First-principles data

With r²SCAN+rVV10, we obtain for Sn$_{2}$Mo$_{3}$O$_{8}$ in R3m, rhombohedral an energy above competing phases of 29 meV/atom.
Calculations on CrSCl in F$\bar{4}$3m, cubic with r²SCAN+rVV10 yield a volume of 20.0 Å³/atom.
Calculations on ZnCoSe$_{2}$ in P3m1, trigonal with r2SCAN yield a density of 5.30 g/cm³, an energy above competing phases of 18 meV/atom and a cohesive energy of 3.37 eV/atom.
Calculations on SrSnN$_{2}$ in R$\bar{3}$m, rhombohedral with r2SCAN yield a density of 6.74 g/cm³, an energy above competing phases of 48 meV/atom and a cohesive energy of 4.07 eV/atom.
Calculations on PbFeU$_{6}$O$_{16}$ in Imm2, orthorhombic with r²SCAN+U+rVV10 yield a volume of 13.1 Å³/atom.
Calculations on SrPbO$_{2}$ in C2/c, monoclinic with r2SCAN yield a volume of 17.8 Å³/atom.
With HSE06, we obtain for BaCuSb in P6$_{3}$/mmc, hexagonal a formation energy of -0.88 eV/atom.
With r²SCAN+rVV10, we obtain for Ge3SiI6 in P3m1 a net magnetic moment of 0.00 μB/atom.